DFT results

## interstitial oxygen close to the interface of a-Al2O3 on 1L MoS2, 0.2 Å into the monolayer MoS2 from interface 1, bonded to 1 S at charge 0, bonded to 1 Al + 1 S at charge -2
TASK results
remark: one site in one model; shallow levels aren't counted; includes a wider rearrangement of the stack
stable charge across the gap of monolayer MoS2: 0.00 e